Crystal & Space group & Case & Theory & Remark & Result \\
\hline
Ti2NbMoSe8 & P1, no. 1 & S dopant on a Se site (S_Se) (site 1 of 4), 1 out of 32 & DFT-LDA & - & near-Fermi-level density of states (DOS, window half-width ≈ 0.4 eV) 0.550 states/eV per atom \\
Zr4CuP & P4/mcc, no. 124 & C dopant on a P site (C_P), 1 out of 4 & hybrid DFT (HSE06) & - & near-Fermi-level density of states (DOS, window half-width ≈ 0.4 eV) 0.710 states/eV per atom \\
Co4PtNi8 & C2/m, no. 12 & (100) surface plane, film thickness 11.7 Å & EAM (force field) & - & γ_surf 2.30 J m-2 \\
TiNbGe & P4/nmm, no. 129 & (100) surface plane, film thickness 10.8 Å & DFT (r2SCAN) & - & γ_surf 2.24 J m-2 \\
Mo3Al2C & P4132 & - & DFT-LDA & doubtful: it includes the strain energy of another functional's geometry & ΔH_f -0.21 eV/atom \\
Y2RuNi & P4/mmm & Lu substituting for Y, 1 in 16 & hybrid DFT (HSE06) & - & ΔE_sub -0.18 eV \\
tristrontium tungstate & R-3, no. 148 & Ta dopant on a W site (Ta_W) (site 1 of 2), 1 out of 4 & M05 & - & calculated widest band gap in the vicinity of the Fermi level 4.638 eV; calculated energy of the lowest unoccupied state relative to the highest occupied state 1.215 eV; total magnetic moment per cell 1 μ_B; largest atomic spin magnetic moment 0.154 μ_B \\
copper palladium nitride & Pm-3m, no. 221 & C dopant on a N site (C_N), 1 out of 8 & rev-vdW-DF2 & doubtful: it includes the strain energy of another functional's geometry & ΔE_sub 0.76 eV \\
SrUSe2O8 & P-1 & neutral O vacancy (site 8 of 8), 24-atom cell & DSH & doubtful & calculated widest band gap in the vicinity of the Fermi level 3.608 eV \\
ScCoP & Pnma & - & vdW-DF3-opt1 & - & near-Fermi-level density of states (DOS, window half-width ≈ 0.4 eV) 0.696 states/eV per atom \\
MnPdTe2 & R3m & P substituting for Te (next to 3 Mn and 1 Pd), 1 in 14 & rVV10 & - & ΔE_sub 0.28 eV \\
Ba2RuInO6 & Fm-3m, no. 225 & Cd dopant on an In site (Cd_In), 1 out of 4 & DFT (r2SCAN) & not the ground state & total magnetic moment per cell 11 μ_B; largest atomic spin magnetic moment 1.760 μ_B \\
monoclinic arsenic(III) selenide & P21/c, no. 14 & Si dopant on an As site (Si_As) (site 2 of 2), 1 out of 16 & rVV10 & doubtful: this method may have relaxed the cell to another structure than the given one & ΔE_sub 0.54 eV \\
Ti2N2O & P1, no. 1 & neutral N vacancy defect (Vac_N) (site 4 of 6), 30-atom supercell, referenced to the pure elements & DFT-LDA & doubtful: it includes the strain energy of another functional's geometry & defect formation enthalpy ΔH_f 1.75 eV \\
Rh8Pt3 & C2/m & Au substituting for Rh (site 1 of 4), 1 in 24 & optPBE-vdW & doubtful: it includes the strain energy of another functional's geometry & ΔE_sub 0.61 eV \\
Ta3W3Si2Ge & P-62m, no. 189 & - & DFT (r2SCAN) & - & volume 15.6 Å³ per atom \\
Li2TlCl3 & - & (010)-oriented film, ca. 8 Å thick, in the ordered crystal's own setting & hybrid DFT (HSE06) & - & calculated bandgap energy 4.27 eV \\
NaBC & P63/mmc, no. 194 & Sr dopant on a Na site (Sr_Na), 4.17% Sr substitution & hybrid DFT (HSE06) & - & calculated widest band gap in the vicinity of the Fermi level 1.367 eV; calculated energy of the lowest unoccupied state relative to the highest occupied state 0.000 eV \\
Hf2Zr2MoC5 & R3m, no. 160 & neutral Zr vacancy defect (Vac_Zr) (site 2 of 2), calculated in a cell of 30 atoms & PBEsol+DMFT & - & largest persistent d-electron local moment in the paramagnet 0.130 μ_B; max. instantaneous d moment 1.740 μ_B \\
ordered Sn0.375Si0.625 & I-42m, no. 121 & Sb dopant on a Sn site (Sb_Sn) (site 2 of 2), 1 out of 15 & r²SCAN+SOC & doubtful & ΔE_sub 0.84 eV \\
ZrW2MoS8 & Pmm2, no. 25 & - & r²SCAN+D3(BJ) & - & ΔH_f -1.08 eV/atom \\
SrMgGa4 & P-6m2, no. 187 & (11-20) surface plane, film thickness 11.0 Å & DFT (PBEsol) & - & vacuum work function 3.70 eV \\
Y2PdAg & Fm-3m, no. 225 & - & DFT (PBEsol) & - & Poisson's ratio from the Hill-averaged bulk and shear moduli 0.345 \\
MnAu3 & I4/mmm & - & DFT (PBEsol) & - & C12 147.3 GPa; C13 145.4 GPa; C33 185.1 GPa; C44 55.86 GPa; largest atomic spin magnetic moment 4.077 μ_B; Poisson's ratio from the Hill-averaged bulk and shear moduli 0.401 \\